DFT-r2SCAN predicts that the yttrium iron iridium germanide YFeIrGe₂ [I-4m2] has a largest spin magnetic moment in an atom-centered sphere of 2.48 μ_B.
DFT-r2SCAN gives UN (uranium(III) nitride) [R-3m] an unscreened Drude ħω_p of 3.57 eV, a minimum Drude plasma frequency over polarization directions of 3.14 eV, a position of the lowest plasmon resonance of 16.40 eV, a solar absorptivity of the opaque material of 50 %, a visible light transmittance of a 10 nm film of 26 % and a width of the hyperbolic region of 0.00 eV.
r²SCAN+SOC predicts that C₂₆H₃₀O₁₉ [C2] has an energy separation of the spin-split valence bands of 0.00 meV and a magnitude of the conduction-band spin splitting of 0.00 meV.
DFT-HSE06 gives Ca₂GeN₂ [P4₂/mbc] a calculated E_gap of 0.1 eV.
r²SCAN+rVV10 predicts that Cs(NH₃)₂Te [C2/c] has a D(EF) of 0.013 per eV per atom.
DFT-r2SCAN predicts that Cs(HF)(H₂PO₄) [Pbca] has a Vzz(Cs) of 7.48 ×10²¹ V/m², an asymmetry parameter of the electric field gradient at Cs of 0.24, an absolute value of the nuclear quadrupole coupling constant of cesium of 0.620 MHz, a Cs NQR frequency ν_NQR (highest line) of 0.132 MHz, a Vzz(P) of -2.80 ×10²¹ V/m² and an asymmetry parameter of the electric field gradient at P of 0.95.
DFT-HSE06 gives Rb2HgAcF8 [P-1] a highest Hg on-site moment magnitude within atom-centered spheres of 0.34 μ_B and a highest F on-site moment magnitude within atom-centered spheres of 0.17 μ_B.
r²SCAN+rVV10 gives BiF4 [I4/mmm] an electron band mass of 2.40 m_0.